Computed values

* cubic MgRuNiAl (F$\bar{4}$3m): PET-OMat-S (machine-learned potential) shear modulus (Hill average) 80.52 GPa, Young's modulus (Hill average) 203.9 GPa, elastic constant C11 230.1 GPa, elastic constant C12 103.0 GPa, elastic constant C44 94.36 GPa, Poisson's ratio (Hill average) 0.266
* tetragonal Li$_2$InGaSe$_4$ (I$\bar{4}$2m): SevenNet-l3i5 (machine-learned potential) shear modulus (Hill average) 13.87 GPa, Young's modulus (Hill average) 36.46 GPa, elastic constant C11 45.01 GPa, elastic constant C12 31.92 GPa, elastic constant C13 23.76 GPa, elastic constant C33 45.86 GPa
* tetragonal AgCuIn$_2$Se$_4$ (I$\bar{4}$2m): PET-OMat-S (machine-learned potential) shear modulus (Hill average) 16.59 GPa, Young's modulus (Hill average) 44.71 GPa, elastic constant C11 62.21 GPa, elastic constant C12 43.77 GPa, elastic constant C13 41.88 GPa, elastic constant C33 60.83 GPa
* tetragonal Gd$_3$GaO (P$\bar{4}$m2): SevenNet-l3i5 (machine-learned potential) shear modulus (Hill average) 36.21 GPa, Young's modulus (Hill average) 94.42 GPa, highest zone-centre vibration of the computed cell 322.5 cm⁻¹, Poisson's ratio (Hill average) 0.304, longitudinal speed of sound in a polycrystal 3.854 km/s, transverse speed of sound in a polycrystal 2.045 km/s